First-principles data

## Nb4Rh4SbAs3 (No. 215)
HSE06 hybrid DFT results
ΔEf: -0.54 eV/atom

## CdZn6Se7 (No. 160)
r²SCAN+D4 results
remark: doubtful: it includes the strain energy of another functional's geometry
ΔEf: -0.81 eV/atom

## RbAlAsH (No. 156)
HSE06 hybrid DFT results
ΔEf: -0.54 eV/atom

## Mg6Tl2N (No. 225)
MS0 results
ΔEf: -0.31 eV/atom

## Hg3ZnTe4 (Pm)
r2SCAN meta-GGA results
ΔEf: -0.27 eV/atom

## Cd2AlAsN4 (No. 31)
GGA-PBEsol results
ΔEf: -0.17 eV/atom

## Cs2AuInH6 (No. 8)
GGA-PBEsol results
ΔEf: -0.14 eV/atom

## Sn4P5N3 (No. 146)
GGA-PBEsol results
ΔEf: 0.14 eV/atom